Computed values

* clean AlN(11-20), neutral S atom on N's site, 1.07 nm² cell: HSE06-D3(BJ)//r²SCAN+rVV10 (remark: its k-points omit Γ, so the gap may be too wide; the reference has a trapped carrier, so it depends on that one's depth) calculated gap of the thin slab with its surface states (with S in the third atomic layer) 1.26 eV, highest occupied level of the slab (with S in the third atomic layer, relative to vacuum) -3.52 eV, lowest unoccupied level of the slab (with S in the third atomic layer, relative to vacuum) -2.25 eV, calculated gap of the thin slab with its surface states (with S in the fourth atomic layer) 1.23 eV, highest occupied level of the slab (with S in the fourth atomic layer, relative to vacuum) -3.50 eV, lowest unoccupied level of the slab (with S in the fourth atomic layer, relative to vacuum) -2.27 eV
* Si(111), with one H on each top Si atom, etch step (*Si)3Si(CH3) + HF(g) → (*Si)2SiF(CH3) + *SiH (HF breaking the Si-Si back bond), 1.15 nm² cell: HSE06-D3(BJ)//r²SCAN+rVV10 (remark: its k-points omit Γ, so the gap may be too wide) calculated energy gap E$_g$ of the thin slab with its surface states prior to the reaction 1.85 eV, highest occupied orbital energy of the initial slab on the absolute vacuum scale -5.12 eV, slab conduction band minimum (CBM) including surface states, relative to vacuum, before reaction -3.27 eV, calculated gap between the highest occupied and lowest unoccupied levels of the thin slab at the TS, including surface states 1.84 eV, calculated post-reaction thin-slab bandgap (products adsorbed, surface states included) 1.84 eV
* hydrogen-passivated Si$_{0.5}$Ge$_{0.5}$(100)-2×1 surface with a single H bonded to every dimer atom, etch step (*Ge)(*Si)(*SiH)GeH + H(g) → (*Ge)(*Si)GeH2 + *SiH• (H• breaking the Ge-Si dimer bond, from the Ge side), at a site with one Ge that starts bonded to H at 1.54, Si at 2.40, Si at 2.46 and Ge at 2.44 Å, whose 2.46 Å bond breaks, 1.22 nm² cell: r²SCAN+rVV10 (remark: its k-points omit Γ, so the gap may be too wide; one random arrangement of the alloy) calculated energy gap E$_g$ of the thin slab with its surface states prior to the reaction 1.68 eV, calculated post-reaction thin-slab bandgap (products adsorbed, surface states included) 1.23 eV
* (10$\bar{1}$0)-oriented AlN surface, otherwise free of adsorbates, reaction Zn(C2H5)2(g) + NH2* → NH(ZnC2H5)* + C2H6(g) (exchange with a surface group; the two bonds swap partners) at a surface Al atom, H on an adjacent N atom, 1.23 nm² surface cell: r²SCAN+rVV10 (remark: its k-points omit Γ, so the gap may be too wide) calculated initial band gap E$_g$ of the thin slab with its surface states 3.15 eV, calculated post-reaction bandgap of the thin slab with surface states included and any volatile product desorbed 2.76 eV
* H-Ge(110) surface with each top Ge atom singly terminated, etch step (*Ge)(*GeH)GeI2 + HI(g) → (*Ge)GeI3 + *GeH2 (HI breaking the Ge-Ge chain bond; once the site has reacted with 1 HI), supercell cross-section 1.36 nm²: HSE06-D3(BJ)//r²SCAN+rVV10 (remark: its k-points omit Γ, so the gap may be too wide) calculated energy gap E$_g$ of the thin slab with its surface states prior to the reaction 1.46 eV, highest occupied orbital energy of the initial slab on the absolute vacuum scale -5.58 eV, slab conduction band minimum (CBM) including surface states, relative to vacuum, before reaction -4.13 eV
* α-Al$_2$O$_3$(0001) covered by 5.1 terminal OH and 5.1 bridging OH groups per nm², etch step *Al + *OH + HBr(g) → *Al-Br + H2O(g) (HBr turning OH into H2O), supercell cross-section 1.37 nm²: r²SCAN+rVV10 (remark: other bonds change too) calculated HOMO–LUMO gap of the thin slab after the step (including surface states, any gaseous product removed) 4.96 eV
* α-quartz SiO2(0001) with 9.7 geminal silanols per nm², etch step (*O)2SiCl2 + HCl(g) + H2O(g) → (*O)SiCl3 + *OH + H2O(g) (HCl breaking the Si-O back bond, with H2O as the proton's relay), 1.44 nm² cell: HSE06-D3(BJ)//r²SCAN+rVV10 calculated energy gap E$_g$ of the thin slab with its surface states prior to the reaction 7.43 eV, highest occupied orbital energy of the initial slab on the absolute vacuum scale -9.07 eV, slab conduction band minimum (CBM) including surface states, relative to vacuum, before reaction -1.65 eV, calculated HOMO–LUMO gap of the thin slab after the step (including surface states, any gaseous product removed) 7.48 eV, highest occupied energy level of the slab relative to vacuum after the reaction step and removal of any gaseous product -8.95 eV, lowest unoccupied energy level of the slab relative to vacuum after the reaction step and removal of any gaseous product -1.47 eV
* bare InP (110) surface, reaction H2O(g) → OH* + H* (dissociative adsorption; OH goes to the In atom and H to the P atom) at two top atoms that face each other across a trough (bare In and bare P), slab area 1.47 nm² per cell: HSE06-D3(BJ)//r²SCAN+rVV10 (remark: its k-points omit Γ, so the gap may be too wide) calculated initial band gap E$_g$ of the thin slab with its surface states 2.37 eV, top of the slab's occupied states referenced to vacuum before the step -5.83 eV, lowest unoccupied orbital energy of the unreacted slab on the vacuum scale -3.46 eV, calculated gap between the highest occupied and lowest unoccupied levels of the thin slab at the transition state (surface states included) 2.36 eV, calculated electronic gap of the thin slab model with its surface states after reaction and before any product desorbs 2.34 eV
* NH$_2$/NH-terminated β-Si$_3$N$_4$(10$\bar{1}$0) (4.5 NH$_2$/nm², 4.5 NH/nm²), etch step (*N)Si(OH)3 + H2O(g) → *NH + Si(OH)4(g) (H2O breaking the last Si-N back bond, with a neighbouring group of the surface as the proton's relay; once the site has reacted with 2 H2O; the site also has a dative bond to *NH2), supercell cross-section 1.32 nm²: HSE06-D3(BJ)//r²SCAN+rVV10 calculated energy gap E$_g$ of the thin slab with its surface states prior to the reaction 4.69 eV, highest occupied orbital energy of the initial slab on the absolute vacuum scale -5.67 eV, slab conduction band minimum (CBM) including surface states, relative to vacuum, before reaction -0.98 eV
* hydroxylated hexagonal La2O3(0001), with 10.0 OH per nm², etch step HF(g) → F (on 1 La) + H (on 1 OH), with the surface's La-O parted (HF splitting its H-F bond, starting over La and O), 1.20 nm² cell: r²SCAN+rVV10 (remark: the surface has many forms, and lower ones may exist; the surface is metastable, as it has a lower form) calculated energy gap E$_g$ of the thin slab with its surface states prior to the reaction 3.76 eV, calculated post-reaction thin-slab bandgap (products adsorbed, surface states included) 3.95 eV
* bare monoclinic HfO$_2$($\bar{1}$11), reaction AlCl3 → AlCl2* + Cl* (dissociative adsorption), slab area 1.31 nm² per cell: HSE06-D3(BJ)//r²SCAN+rVV10 calculated initial band gap E$_g$ of the thin slab with its surface states 5.62 eV, top of the slab's occupied states referenced to vacuum before the step -7.55 eV, lowest unoccupied orbital energy of the unreacted slab on the vacuum scale -1.94 eV, calculated electronic gap of the thin slab model with its surface states after reaction and before any product desorbs 5.59 eV
* amorphous Si$_2$N$_2$O with surface concentrations [NH$_2$] = 1.7 nm⁻², [OH] = 3.4 nm⁻² and [NH] = 3.4 nm⁻², etch step (*N)(*O)2Si(OH) + H2O(g) → (*O)2Si(OH)2 + *NH (H2O breaking the Si-N back bond), scission of the 1.71 Å bond at the Si with starting bonds Si-O 1.62, 1.63, 1.63 Å and Si-N 1.71 Å, in-plane cell area 1.18 nm²: HSE06-D3(BJ)//r²SCAN+rVV10 (remark: one patch of a glass that a learned potential made; one site of one small amorphous model; the surface is metastable, as it has a lower form) calculated energy gap E$_g$ of the thin slab with its surface states prior to the reaction 5.24 eV, highest occupied orbital energy of the initial slab on the absolute vacuum scale -6.43 eV, slab conduction band minimum (CBM) including surface states, relative to vacuum, before reaction -1.19 eV, calculated gap between the highest occupied and lowest unoccupied levels of the thin slab at the TS, including surface states 5.21 eV
* diamond(100)-(2×1):H, one H per dimer carbon atom, etch step (*C)2(*CH)CH + H2O(g) → (*C)2CH(OH) + *CH2 (H2O breaking the C-C dimer bond), supercell cross-section 1.01 nm²: HSE06-D3(BJ)//r²SCAN+rVV10 (remark: its k-points omit Γ, so the gap may be too wide) calculated energy gap E$_g$ of the thin slab with its surface states prior to the reaction 4.62 eV, highest occupied orbital energy of the initial slab on the absolute vacuum scale -5.11 eV, slab conduction band minimum (CBM) including surface states, relative to vacuum, before reaction -0.49 eV, calculated post-reaction thin-slab bandgap (products adsorbed, surface states included) 4.54 eV
* GaN(10$\bar{1}$0) surface with one NH$_2$ on every surface Ga atom and one H on every surface N atom, etch step *NH + HI(g) → I (held as an anion, near the surface but with no covalent bond to it) + *NH-H (HI splitting its H-I bond), supercell cross-section 0.99 nm²: HSE06-D3(BJ)//r²SCAN+rVV10 calculated energy gap E$_g$ of the thin slab with its surface states prior to the reaction 3.57 eV, highest occupied orbital energy of the initial slab on the absolute vacuum scale -5.74 eV, slab conduction band minimum (CBM) including surface states, relative to vacuum, before reaction -2.17 eV